Computed values

| formula | space group | lab value | method | remark | result |
|---|---|---|---|---|---|
| Pd3SbAs | C2/m | - | DFT-r2SCAN | - | compression modulus 111 GPa |
| Na2Ag2PuSe4 | C2/m | - | DFT-r2SCAN | - | calculated electronic band gap 0.19 eV |
| BaAu6Sb4 | P-6 | - | DFT-r2SCAN | - | bulk resistivity times mean free path along the axis where the product is largest 33.0 ×10⁻¹⁶ Ω m² |
| BaAg2 | P6/mmm | - | DFT-r2SCAN | - | shortest Ag–Ag bond length 2.81 Å; Ba–Ag nearest-neighbor distance 3.55 Å |
| RbYBe2Br8 | R-3 | - | r2SCAN+rVV10 | - | hole effective mass in the ab plane 3.2 m0 |
| Fr3AuCl2 | Immm | - | r2SCAN+rVV10 | - | electron effective mass along b 0.43 m0; electron effective mass along a 0.69 m0; electron m* (∥ c) 1.6 m0 |
| Mg2Al2Se4S | P-3m1 | - | r2SCAN+rVV10 shifted to the HSE06 gap | - | calculated absorption onset energy minus bandgap 1.01 eV; direct absorption edge (α = 10 μm⁻¹) 4.36 eV; direct absorption coefficient at 589 nm 0.00 per μm; ideal solar cell efficiency for a 0.5 μm thick absorber with direct absorption only 4.6 % |
| RbMnF4 | P21/c | - | r2SCAN+U | - | formation energy per atom -2.97 eV/atom |
| Rb2Ta3S6 | Cmc2_1 | - | DFT-r2SCAN | - | mean atomic volume 22.4 Å³ per atom |
| SrMg2Pt4Ge4 | I-42m | - | DFT-r2SCAN | - | real part of the dielectric constant at a wavelength of 633 nm 7.6; imaginary dielectric function ε2(633 nm) 19 |
| Tb2O(SeO3)2 | P4_2/ncm | - | r2SCAN shifted to the HSE06 gap | 4f levels left out | direct absorption edge (α = 1 μm⁻¹) 4.93 eV; calculated absorption onset energy minus bandgap 0.30 eV; direct absorption edge (α = 10 μm⁻¹) 5.94 eV; direct absorption coefficient at 589 nm 0.00 per μm; ideal solar cell efficiency for a 0.5 μm thick absorber with direct absorption only 0.0 % |
| Li2AuSn2 | I4_1/amd | - | DFT-r2SCAN | - | mean atomic volume 20.7 Å³ per atom |
| TiCuSi2 | P4/nmm | - | DFT-r2SCAN | - | modulus of rigidity (G) 99.0 GPa; modulus of elasticity in tension 241 GPa; Poisson's ratio ν 0.21; ρ 5.12 g/cm3; bulk modulus B 139 GPa; AU 0.37 |
| ZrAu2Zn2 | Cmcm | - | DFT-r2SCAN | - | ratio of absorption cross-section to particle volume for a small sphere suspended in water at wavelengths of 400 to 700 nm 15 μm²/μm³; ratio of absorption cross-section to particle volume for a small sphere suspended in water at wavelengths of 700 to 1350 nm 5.2 μm²/μm³ |
| h-WO3 | P6/mmm | WO3 (P21/c): bulk modulus 27 GPa | DFT-r2SCAN | - | band-gap shift per unit pressure 7.4 meV/GPa; calculated volume deformation potential of the band gap aV -1.43 eV; calculated rate of change of the minimum vertical gap with the natural logarithm of volume -2.38 eV; bulk modulus B 193 GPa |
| ordered Ba0.4Ca0.6AlSi | P-6m2 | - | DFT-r2SCAN | - | mean atomic volume 24.3 Å³ per atom |